YbSnWO6 in P4mm, no. 99, at 3 GPa by GGA-PBEsol → DOS within ~0.2 eV of EF 0.697 states/eV per atom
Co2PdPtCu4 in P4mm, no. 99, at 5 GPa by WC → DOS within ~0.2 eV of EF 0.722 states/eV per atom, spin polarisation in the vicinity of the Fermi level -48.45 %, largest atomic spin magnetic moment 1.729 μB
AcH2 in Fm-3m, no. 225, -0.75% uniaxial strain along [111] by GGA-PBEsol → DOS within ~0.2 eV of EF 0.299 states/eV per atom, Fermi-surface average of vF 5.707 10⁵ m/s, strain energy per atom 0.352 meV atom⁻¹, axial stress under uniaxial loading (tensile positive) -0.808 GPa
TiNbAl6 in Cmmm, no. 65 by r²SCAN → DOS within ~0.2 eV of EF 0.294 states/eV per atom
C15 LaNi2, +0.5% biaxial strain in the (111) plane by GGA-PBE → DOS within ~0.2 eV of EF 0.585 states/eV per atom, strain energy per atom 0.364 meV atom⁻¹, mean in-plane stress (negative in compression) 0.696 GPa
CuSnO2, nanosheet, -1% uniaxial strain along a shortest lattice vector by GGA-PBEsol (remark: doubtful) → DOS within ~0.2 eV of EF 0.221 states/eV per atom, in-plane uniaxial stress (+ tensile, − compressive) -0.653 N/m
NaAl2As2 in R-3m, no. 166 by r2SCAN+rVV10 → DOS within ~0.2 eV of EF 0.174 states/eV per atom
PbZnSSe in P4/mmm by LDA → DOS within ~0.2 eV of EF 0.227 states/eV per atom, Fermi-surface average of vF 6.906 10⁵ m/s
SbCrN in P4/nmm, no. 129 by WC → DOS within ~0.2 eV of EF 0.591 states/eV per atom, spin polarisation in the vicinity of the Fermi level 20.70 %, largest atomic spin magnetic moment 0.118 μB
ordered BaHf0.5Zr0.5P2 in P4mm, no. 99 by r²SCAN (remark: doubtful) → DOS within ~0.2 eV of EF 0.053 states/eV per atom
GaAl2 in I4/mmm, no. 139 by PBE+D3 → DOS within ~0.2 eV of EF 0.397 states/eV per atom
Li2PtGa in F-43m, no. 216, +1.5% biaxial strain in the (110) plane by r²SCAN → DOS within ~0.2 eV of EF 0.327 states/eV per atom, Fermi-surface average of vF 8.936 10⁵ m/s
NbWO4 in Cmmm, no. 65, +1.2% biaxial strain in the (001) plane by GGA-PBE → DOS within ~0.2 eV of EF 0.497 states/eV per atom, strain energy per atom 5.078 meV atom⁻¹, mean in-plane stress (negative in compression) 6.029 GPa
ordered Sn0.6Ge0.4 in P4/mbm, no. 127, -0.5% uniaxial strain along [110] by GGA-PBE → DOS within ~0.2 eV of EF 0.492 states/eV per atom
NiPd in R-3m, no. 166, on the lattice of NiFe by GGA-PBE → DOS within ~0.2 eV of EF 1.440 states/eV per atom, Fermi-surface average of vF 3.301 10⁵ m/s, spin polarisation in the vicinity of the Fermi level -69.45 %, largest atomic spin magnetic moment 0.733 μB
TaSi3C4 in Cm, no. 8, +0.5% biaxial strain in the (100) plane by AM05 → DOS within ~0.2 eV of EF 0.211 states/eV per atom
NbMoCo4 in F-43m, +1% uniaxial strain along [111] by PW91 → DOS within ~0.2 eV of EF 1.798 states/eV per atom
CrRuPt2Cd2 in R3m, no. 160 by GGA-PBE (remark: doubtful) → DOS within ~0.2 eV of EF 0.728 states/eV per atom, spin polarisation in the vicinity of the Fermi level 27.55 %, largest atomic spin magnetic moment 3.388 μB
TiW3CN3 in P3m1, no. 156 by LAK → DOS within ~0.2 eV of EF 0.338 states/eV per atom, spin polarisation in the vicinity of the Fermi level -6.68 %, largest atomic spin magnetic moment 0.623 μB
Hf2Ga6C in Fm-3m, no. 225 by GGA-PBE → DOS within ~0.2 eV of EF 0.603 states/eV per atom
ordered In0.5Al0.5Bi in R3m, no. 160 by GGA-PBE (remark: doubtful) → DOS within ~0.2 eV of EF 0.044 states/eV per atom
Zr3Ag in Pm-3m, -0.5% biaxial strain in the (001) plane by revPBE → DOS within ~0.2 eV of EF 1.400 states/eV per atom, Fermi-surface average of vF 2.622 10⁵ m/s, strain energy per atom 0.474 meV atom⁻¹, mean in-plane stress (negative in compression) -0.522 GPa
CaPd5 in P6/mmm, no. 191, +0.8% biaxial strain in the (0001) plane by GGA-PBEsol → DOS within ~0.2 eV of EF 0.852 states/eV per atom, strain energy per atom 1.492 meV atom⁻¹, mean in-plane stress (negative in compression) 1.742 GPa
TaMoS2Te2 in P3m1, no. 156 by optB86b-vdW → DOS within ~0.2 eV of EF 0.623 states/eV per atom
Hf2ZrSe4Te2 in C2/m by PBE+D3(BJ) → DOS within ~0.2 eV of EF 0.172 states/eV per atom
NaSn2As2 in R-3m, no. 166, at 3 GPa by GGA-PBE → DOS within ~0.2 eV of EF 0.329 states/eV per atom
Mn2FePtPd4 in Pmm2 by GGA-PBEsol (remark: not the ground state) → DOS within ~0.2 eV of EF 0.859 states/eV per atom, spin polarisation in the vicinity of the Fermi level -24.99 %, largest atomic spin magnetic moment 3.739 μB
V3Pt in Pm-3n, no. 223 by LDA → DOS within ~0.2 eV of EF 1.322 states/eV per atom
AgAu2 in Cmcm, no. 63 by LDA → DOS within ~0.2 eV of EF 0.296 states/eV per atom
TaC in P63/mmc, no. 194, started as NiAs type by GGA-PBEsol → DOS within ~0.2 eV of EF 0.419 states/eV per atom, G_VRH 184.0 GPa, Young's modulus E in the Hill approximation 462.2 GPa, energy relative to the rock-salt phase 364.7 meV atom⁻¹ [experiment: TaC (B1, Fm-3m): shear modulus = 220 GPa (300 K); TaC (Fm-3m): Young's modulus = 579 GPa]
CoAl in P213 by GGA-PBEsol → DOS within ~0.2 eV of EF 0.820 states/eV per atom, largest atomic spin magnetic moment 0.000 μB
ordered PtGe0.5Si0.5 in Pmc21, no. 26 by GGA-PBE → DOS within ~0.2 eV of EF 0.253 states/eV per atom